{"formula": "Sr2Ca2Bi2S", "sg": "I4/mmm, #139", "case": "-3% [001] uniaxial strain", "xc": "GGA-PBEsol", "lowest optical phonon frequency at Γ (imaginary shown as negative) [cm-1]": 41.86}
{"formula": "Ti2TaW3", "sg": "Cmmm, #65", "xc": "r²SCAN", "lowest optical phonon frequency at Γ (imaginary shown as negative) [cm-1]": 84.84}
{"formula": "ZrTi2NbN4", "sg": "P4/mmm, #123", "xc": "SevenNet-0 (machine-learned potential)", "lowest optical phonon frequency at Γ (imaginary shown as negative) [cm-1]": 73.92}
{"formula": "Ti2Cr", "sg": "Cmcm, #63", "xc": "SevenNet-l3i5 (machine-learned potential)", "lowest optical phonon frequency at Γ (imaginary shown as negative) [cm-1]": 110.3}
{"formula": "ZnAl4P4S", "sg": "R3m", "case": "on the lattice of ZnGa4P4S", "xc": "MACE-MPA-0 (machine-learned potential)", "lowest optical phonon frequency at Γ (imaginary shown as negative) [cm-1]": 59.10}
{"formula": "Cd2Zn2Se3Te", "sg": "Pm", "xc": "GGA-PBEsol", "lowest optical phonon frequency at Γ (imaginary shown as negative) [cm-1]": 32.81}
{"formula": "LaAlSeS", "sg": "Pm, #6", "case": "(001) biaxial strain, ε = +0.8%", "xc": "PET-OMAD-S (machine-learned potential)", "lowest optical phonon frequency at Γ (imaginary shown as negative) [cm-1]": 90.50}
{"formula": "BAl3Sb4", "sg": "R3m, #160", "case": "pressure: 0.5 GPa", "xc": "MACE-MPA-0 (machine-learned potential)", "lowest optical phonon frequency at Γ (imaginary shown as negative) [cm-1]": 42.33}
{"formula": "titania-II", "sg": "Pbcn, #60", "case": "sheared by +1.8% between the [001] and [100] axes", "expt.": "unstrained TiO2 (phase not stated): refractive index 2.584 (single crystal); unstrained TiO2 (rutile, P42/mnm): electronic permittivity 7 (single crystal, direction not clearly stated)", "xc": "GGA-PBEsol", "lowest optical phonon frequency at Γ (imaginary shown as negative) [cm-1]": 144.8, "mean high-frequency relative permittivity": 7.442, "long-wavelength index of refraction (isotropic average)": 2.728}
{"formula": "Li2TeIBr5", "sg": "Cm, #8", "case": "-2% [100] uniaxial strain", "xc": "PET-OMat-S+D3(BJ) (machine-learned potential)", "lowest optical phonon frequency at Γ (imaginary shown as negative) [cm-1]": 63.43}
{"formula": "orthorhombic perovskite BTO", "case": "sheared by +4.5% between the [010] and [001] axes", "expt.": "unstrained BaTiO3 (P4mm): electronic permittivity 5.8 (from n squared); unstrained BaTiO3 (orthorhombic, Amm2): refractive index 2.395 (at 589 nm, least principal value)", "xc": "GGA-PBEsol", "lowest optical phonon frequency at Γ (imaginary shown as negative) [cm-1]": -81.16, "mean high-frequency relative permittivity": 6.077, "long-wavelength index of refraction (isotropic average)": 2.465}
{"formula": "InAl3P2SbAs", "sg": "Amm2, #38", "case": "pressure: 6 GPa", "xc": "r²SCAN", "lowest optical phonon frequency at Γ (imaginary shown as negative) [cm-1]": 13.28}
{"formula": "HfMoGe", "sg": "Pnma, #62", "case": "(010) biaxial strain, ε = +0.5%", "xc": "r²SCAN", "lowest optical phonon frequency at Γ (imaginary shown as negative) [cm-1]": 83.88}
{"formula": "Rh2AuZn3", "sg": "Cmmm", "xc": "r²SCAN", "lowest optical phonon frequency at Γ (imaginary shown as negative) [cm-1]": 78.07}
{"formula": "Mg2SSe", "sg": "P3m1, #156", "xc": "r²SCAN", "lowest optical phonon frequency at Γ (imaginary shown as negative) [cm-1]": 76.48, "average lattice thermal conductivity at room temperature [W/(m·K)]": 19.64, "κ_lat ⊥ c at room temperature [W/(m·K)]": 21.80, "c-axis component of the lattice thermal conductivity tensor at room temperature [W/(m·K)]": 15.32, "directionally averaged lattice thermal conductivity at room temperature without isotope scattering [W/(m·K)]": 21.06}
{"formula": "rhombohedral Al4C3", "sg": "R-3m", "case": "+1.8% shear strain between [0001] and [11-20]", "expt.": "unstrained Al4C3 (R-3m): refractive index 2.7 (at 589 nm, single value)", "xc": "GGA-PBEsol", "lowest optical phonon frequency at Γ (imaginary shown as negative) [cm-1]": 165.7, "mean high-frequency relative permittivity": 8.103, "long-wavelength index of refraction (isotropic average)": 2.847}
{"formula": "TiAgF6", "sg": "P-1", "xc": "SevenNet-l3i5 (machine-learned potential)", "lowest optical phonon frequency at Γ (imaginary shown as negative) [cm-1]": 51.87}
{"formula": "MAX-phase Ta2GaC", "case": "(0001) biaxial strain, ε = +1.2%", "xc": "SevenNet-l3i5 (machine-learned potential)", "lowest optical phonon frequency at Γ (imaginary shown as negative) [cm-1]": 50.65}
{"formula": "Cs2SeCl4Br2", "sg": "I4/mmm, #139", "xc": "GGA-PBEsol", "lowest optical phonon frequency at Γ (imaginary shown as negative) [cm-1]": 38.85, "mean high-frequency relative permittivity": 3.818, "long-wavelength index of refraction (isotropic average)": 1.954, "birefringence Δn (n_e − n_o)": 0.111}
{"formula": "CaBiO2Cl", "sg": "P21/m, #11", "xc": "r²SCAN", "lowest optical phonon frequency at Γ (imaginary shown as negative) [cm-1]": 70.56, "mean high-frequency relative permittivity": 3.779, "long-wavelength index of refraction (isotropic average)": 1.944}
{"formula": "Si2SnGe", "sg": "Cc, #9", "xc": "SevenNet-0 (machine-learned potential)", "lowest optical phonon frequency at Γ (imaginary shown as negative) [cm-1]": 75.62}
{"formula": "In3Al3NP5", "sg": "P3m1, #156", "case": "pressure: 1.5 GPa", "xc": "GGA-PBEsol", "lowest optical phonon frequency at Γ (imaginary shown as negative) [cm-1]": 36.23}
{"formula": "HfCu4Al3", "sg": "P4/mmm", "xc": "PET-OMat-S (machine-learned potential)", "lowest optical phonon frequency at Γ (imaginary shown as negative) [cm-1]": 63.00}
{"formula": "CaIrGaMg", "sg": "R3m", "xc": "GGA-PBEsol", "lowest optical phonon frequency at Γ (imaginary shown as negative) [cm-1]": 98.90}
{"formula": "C6Br4O6Ru2", "sg": "C2/m", "case": "at 2 GPa", "xc": "HSE06+D3(BJ)", "lowest optical phonon frequency at Γ (imaginary shown as negative) [cm-1]": 35.73}
{"formula": "Lu2IrNi3", "sg": "R-3m", "xc": "r²SCAN", "lowest optical phonon frequency at Γ (imaginary shown as negative) [cm-1]": 88.76}
{"formula": "BaCaIn2N2", "sg": "Imma, #74", "xc": "PET-OMAD-S (machine-learned potential)", "lowest optical phonon frequency at Γ (imaginary shown as negative) [cm-1]": -154.5}
{"formula": "CsScTe2", "sg": "P63/mmc", "xc": "MACE-MPA-0 (machine-learned potential)", "lowest optical phonon frequency at Γ (imaginary shown as negative) [cm-1]": 27.86}
{"formula": "Hf2PtSi2", "sg": "Immm, #71", "xc": "SevenNet-0 (machine-learned potential)", "lowest optical phonon frequency at Γ (imaginary shown as negative) [cm-1]": 79.45}
{"formula": "Bi2STeCl2", "sg": "P3m1, #156", "case": "+2% [0001] uniaxial strain, lateral dimensions fixed", "xc": "PET-MAD-S 1.6+D3(BJ) (machine-learned potential)", "lowest optical phonon frequency at Γ (imaginary shown as negative) [cm-1]": 19.68}
{"formula": "YBiO2S", "sg": "P3m1, #156", "case": "at the lattice parameters of LaBiO2S", "xc": "GGA-PBEsol", "lowest optical phonon frequency at Γ (imaginary shown as negative) [cm-1]": 78.20}
{"formula": "orthorhombic molybdenum monoboride", "case": "(100) biaxial strain, ε = +2.4%", "xc": "r²SCAN", "lowest optical phonon frequency at Γ (imaginary shown as negative) [cm-1]": 194.8}